monoclinic Pb2TeSe6 (No. 12) / M06-SX / theoretical energy band gap: 0.00 eV
monoclinic Ta2VCN2 (No. 6) / HSE03+SOC / theoretical energy band gap: 0.00 eV